[r²SCAN shifted to the HSE06 gap] monoclinic Ca3Er2UN6 [C2/m]: n(589 nm, E ⊥ ab) = 2.59, refractive index along the b axis at 589 nm = 2.75, index of refraction for a-polarized light (589 nm) = 2.75
[r²SCAN+rVV10 shifted to the HSE06 gap] monoclinic C14H10Br2N2 [P21/c]: refractive index along the b axis at 589 nm = 1.70, refractive index for 589 nm light polarised at an angle of 41° to the a-axis = 1.99, 589 nm refractive index for polarization 41° off the c-axis = 2.58
[r²SCAN shifted to the HSE06 gap] triclinic ZnS2O7 [P-1]: refractive index at 589 nm in a direction 43° from the b axis = 1.60, 589 nm refractive index for polarization 36° off the c-axis = 1.61, refractive index for 589 nm light polarised at an angle of 33° to the a-axis = 1.61
[r²SCAN+U shifted to the HSE06 gap] ZnMnSi4O10 [P4/ncc]: ordinary refractive index at 589 nm = 1.64, RI at 589 nm (along c) = 1.63
[r²SCAN+U shifted to the HSE06 gap] triclinic MgCrV(PO4)2(OH)2 [P-1]: refractive index for 589 nm light polarised at an angle of 50° to the a-axis = 1.72, refractive index for 589 nm light polarised at an angle of 41° to the a-axis = 1.75, refractive index at 589 nm in a direction 13° from the b axis = 1.80
[r²SCAN+rVV10 shifted to the HSE06 gap] orthorhombic RbSb [P212121]: index of refraction for a-polarized light (589 nm) = 3.45, refractive index along the b axis at 589 nm = 2.92, RI at 589 nm (along c) = 3.17
[r²SCAN+rVV10 shifted to the HSE06 gap] orthorhombic SiSe2 [Cmc21]: index of refraction for a-polarized light (589 nm) = 2.64, refractive index along the b axis at 589 nm = 2.62, RI at 589 nm (along c) = 2.66
[r²SCAN+rVV10 shifted to the HSE06 gap] CsNa2PS4 [I-42m]: ordinary refractive index at 589 nm = 1.98, RI at 589 nm (along c) = 1.97
[r²SCAN+rVV10 shifted to the HSE06 gap] orthorhombic KMgAuTe2 [Cmme]: index of refraction for a-polarized light (589 nm) = 2.56, refractive index along the b axis at 589 nm = 2.73, RI at 589 nm (along c) = 2.66
[r²SCAN+rVV10 shifted to the HSE06 gap] monoclinic C4HN5 [P21/c]: refractive index along the b axis at 589 nm = 1.59, refractive index for 589 nm light polarised at an angle of 11° to the a-axis = 1.87, 589 nm refractive index for polarization 15° off the c-axis = 2.03
[r²SCAN shifted to the HSE06 gap + SOC] orthorhombic K3Al2Bi3 [Cmcm]: index of refraction for a-polarized light (589 nm) = 3.52, refractive index along the b axis at 589 nm = 3.25, RI at 589 nm (along c) = 3.82
[r²SCAN+rVV10 shifted to the HSE06 gap] tetragonal Ba2Ca2BiSbS [I4mm]: ordinary refractive index at 589 nm = 3.88, RI at 589 nm (along c) = 3.74
[r²SCAN+U shifted to the HSE06 gap] MgMnO(AsO4) [P212121]: index of refraction for a-polarized light (589 nm) = 1.97, refractive index along the b axis at 589 nm = 1.80, RI at 589 nm (along c) = 1.83
[r²SCAN+rVV10 shifted to the HSE06 gap] trigonal Sr3Se2S [P-3m1]: ordinary refractive index at 589 nm = 2.23, RI at 589 nm (along c) = 2.24
[r²SCAN shifted to the HSE06 gap] trigonal BaRhV2O8 [P-3]: ordinary refractive index at 589 nm = 2.22, RI at 589 nm (along c) = 2.52
[r²SCAN+rVV10 shifted to the HSE06 gap] monoclinic Ba6Sb2AsN [P21/c]: index of refraction for a-polarized light (589 nm) = 3.45, n(589 nm, E ⊥ ab) = 3.51, refractive index along the b axis at 589 nm = 3.75
[r²SCAN+rVV10 shifted to the HSE06 gap] orthorhombic Tl3AsSe4 [Pnma]: index of refraction for a-polarized light (589 nm) = 3.57, refractive index along the b axis at 589 nm = 3.45, RI at 589 nm (along c) = 3.55
[r²SCAN shifted to the HSE06 gap] Ta12MoO33 [C2]: refractive index along the b axis at 589 nm = 2.09, refractive index for 589 nm light polarised at an angle of 21° to the a-axis = 2.13, 589 nm refractive index for polarization 54° off the c-axis = 2.17
[r²SCAN+rVV10 shifted to the HSE06 gap] CsBe2SbCl8 [R-3]: ordinary refractive index at 589 nm = 1.98, RI at 589 nm (along c) = 2.00
[r²SCAN+rVV10 shifted to the HSE06 gap] hexagonal Rb4Na2BiP [P-6m2]: ordinary refractive index at 589 nm = 2.98, RI at 589 nm (along c) = 3.12
[r²SCAN+rVV10 shifted to the HSE06 gap] trigonal ordered Rb0.5K0.5ZnAs0.5P0.5 [P3m1]: ordinary refractive index at 589 nm = 3.43, RI at 589 nm (along c) = 2.34
[r²SCAN shifted to the HSE06 gap] orthorhombic SrCu2S2 [Pnma]: index of refraction for a-polarized light (589 nm) = 2.87, refractive index along the b axis at 589 nm = 2.93, RI at 589 nm (along c) = 3.04
[r²SCAN+rVV10 shifted to the HSE06 gap] triclinic C14H17ClN2 [P-1]: refractive index at 589 nm in a direction 24° from the b axis = 1.73, 589 nm refractive index for polarization 39° off the c-axis = 1.75, refractive index for 589 nm light polarised at an angle of 51° to the a-axis = 1.89
[r²SCAN+U+rVV10 shifted to the HSE06 gap] monoclinic CaMnInCl5 [C2/c]: 589 nm refractive index for polarization 17° off the c-axis = 1.82, refractive index for 589 nm light polarised at an angle of 39° to the a-axis = 1.85, refractive index along the b axis at 589 nm = 1.86
[r²SCAN shifted to the HSE06 gap] Cu2F5 [P-1]: 589 nm refractive index for polarization 42° off the c-axis = 1.90, refractive index for 589 nm light polarised at an angle of 45° to the a-axis = 2.15, refractive index at 589 nm in a direction 33° from the b axis = 2.38
[r²SCAN+rVV10 shifted to the HSE06 gap] trigonal TlBiMgBr6 [P-31c]: ordinary refractive index at 589 nm = 2.20, RI at 589 nm (along c) = 2.16
[r²SCAN shifted to the HSE06 gap] tetragonal Ce2Fe2O5S2 [I4/mmm]: ordinary refractive index at 589 nm = 2.79, RI at 589 nm (along c) = 3.51
[r²SCAN+rVV10 shifted to the HSE06 gap] monoclinic K3Sm2TbTe6 [C2/m]: n(589 nm, E ⊥ ab) = 2.60, refractive index along the b axis at 589 nm = 2.93, index of refraction for a-polarized light (589 nm) = 2.93
[r²SCAN+rVV10 shifted to the HSE06 gap] triclinic C30H30Dy2N2O16 [P-1]: 589 nm refractive index for polarization 43° off the c-axis = 1.73, refractive index nearly perpendicular to (100) at a wavelength of 589 nm = 1.75, refractive index at 589 nm in a direction 16° from the b axis = 1.79
[r²SCAN+rVV10 shifted to the HSE06 gap] CsKBr2F2 [I4mm]: ordinary refractive index at 589 nm = 1.56, RI at 589 nm (along c) = 2.20
[r²SCAN shifted to the HSE06 gap + SOC] tetragonal Zr2Pd2InBi [I-42d]: ordinary refractive index at 589 nm = 5.04, RI at 589 nm (along c) = 5.29
[r²SCAN shifted to the HSE06 gap] trigonal BaGeV2O8 [P-3]: ordinary refractive index at 589 nm = 2.00, RI at 589 nm (along c) = 2.04